1. thermal atomic layer deposition of ScSi on the Sc/Si-terminated ScSi(010) surface (axes c < a < b) using ScCl3 followed by SiH3N(CH3)2, doses: 10 Pa for 2 s then 100 Pa for 10 s, with 5 s purges: a mean-field microkinetic model on RPBE//rev-vdW-DF2 (worse than guessing on published processes) (remark: this model missed its lab check; the model has no silicide that is richer in Si; no growth of ScSi; that may be false, as this functional puts deposition too far uphill) net Sc gain per ALD cycle at a substrate temperature of 100 °C 0.00 atoms/nm², net Sc gain per ALD cycle at a substrate temperature of 200 °C 0.00 atoms/nm², net Sc gain per ALD cycle at a substrate temperature of 300 °C 0.00 atoms/nm², net Sc gain per ALD cycle at a substrate temperature of 400 °C 0.00 atoms/nm²